Computed values

Calculations on the gas-phase dissociation LaH(iPr)2⁻ (rearranged) → La(iPr)2⁻ + H with ωB97M-V//ωB97X-D3(BJ) (remark: not checked against measurements) yield a dissociation energy at 0 K of 2.86 eV. Calculations on the gas-phase dissociation Cr(CO)5(NCMe)⁺ → Cr(CO)4(NCMe) + CO⁺ (NCMe: acetonitrile) with ωB97M-V//ωB97X-D3(BJ) (remark: not checked against measurements; far from the other functionals; the double hybrid and the other functionals disagree) yield a dissociation energy at 0 K of 9.06 eV. Calculations on the gas-phase fragmentation of precursor ion [TiCl4(PH3)]⁻ (a loose complex) to product ion [TiCl3(PH3)]⁻ by neutral loss of Cl with ωB97M-V//ωB97X-D3(BJ) (remark: not checked against measurements; unsure, as CCSD(T) disagrees) yield a dissociation energy at 0 K of 4.15 eV. Calculations on the gas-phase dissociation RuH(iPr-amd)(CO)2⁺ → Ru(iPr-amd)(CO)2 + H⁺ (iPr-amd: N,N'-diisopropylacetamidinato) with ωB97M-V//ωB97X-D3(BJ) (remark: not checked against measurements) yield a dissociation energy at 0 K of 9.24 eV. Calculations on the fragmentation pathway [AsCl2(NiPr2)]⁺ → AsCl(NiPr2) + [Cl]⁺ (gas phase) with ωB97M-V//ωB97X-D3(BJ) (remark: not checked against measurements; the ion is at best metastable) yield a dissociation energy at 0 K of 8.32 eV. Calculations on the gas-phase dissociation AlMe2(hmds)⁺ → AlMe2⁺ + hmds (hmds: bis(trimethylsilyl)amido) with ωB97M-V//ωB97X-D3(BJ) (remark: not checked against measurements) yield a dissociation energy at 0 K of 3.04 eV. Calculations on the gas-phase dissociation BH(tBu)2⁻ → BH(tBu)⁻ + tBu with ωB97M-V//ωB97X-D3(BJ) (remark: not checked against measurements; a ground state's spin is unsure; more diffuse functions might bind the anion more; the ion is at best metastable) yield a dissociation energy at 0 K of 3.41 eV. Calculations on the cation fragmentation SbH2(NiPr2)⁺ → SbH2 + rearranged NiPr2⁺ in vacuo with ωB97M-V//ωB97X-D3(BJ) (remark: not checked against measurements; the ion is at best metastable) yield a dissociation energy at 0 K of -0.66 eV. Calculations on the gas-phase dissociation Ge(NMe2)4⁺ → Ge(NMe2)3 + NMe2⁺ (rearranged) with ωB97M-V//ωB97X-D3(BJ) (remark: not checked against measurements) yield a dissociation energy at 0 K of 1.67 eV. Calculations on the gas-phase dissociation YH(NEtMe)2⁺ (rearranged) → Y(NEtMe)2⁺ (rearranged) + H with ωB97M-V//ωB97X-D3(BJ) (remark: not checked against measurements) yield a dissociation energy at 0 K of 0.97 eV. Calculations on the gas-phase dissociation CoCp(CO)(NMe3)⁺ → CoCp(CO)⁺ + NMe3 with ωB97M-V//ωB97X-D3(BJ) (remark: not checked against measurements; a ground state's spin is unsure) yield a dissociation energy at 0 K of 2.19 eV. With ωB97M-V//ωB97X-D3(BJ), we obtain for the gas-phase dissociation W(CO)5(py)⁻ → W(CO)4(py)⁻ + CO (py: pyridine) (remark: not checked against measurements) a dissociation energy at 0 K of 1.02 eV. Calculations on the gas-phase dissociation Te(NHMe)(NEtMe)⁺ → Te(NEtMe)⁺ + NHMe with ωB97M-V//ωB97X-D3(BJ) (remark: not checked against measurements; a ground state's spin is unsure; spin-contaminated; the ion is at best metastable) yield a dissociation energy at 0 K of 2.29 eV. Calculations on the gas-phase dissociation Pt(OH)(dmap)⁻ → Pt(OH)⁻ + dmap (dmap: 1-dimethylamino-2-propoxo) with ωB97M-V//ωB97X-D3(BJ) (remark: not checked against measurements) yield a dissociation energy at 0 K of 3.46 eV. Calculations on the gas-phase dissociation SnCl4(PH3)⁻ (in loosely held pieces) → SnCl3(PH3) + Cl⁻ with ωB97M-V//ωB97X-D3(BJ) (remark: not checked against measurements) yield a dissociation energy at 0 K of 2.41 eV. With ωB97M-V//ωB97X-D3(BJ), we obtain for the gas-phase dissociation Hf(NHMe)(NMe2)3⁺ → Hf(NHMe)(NMe2)2⁺ + NMe2 (remark: not checked against measurements) a dissociation energy at 0 K of 2.46 eV.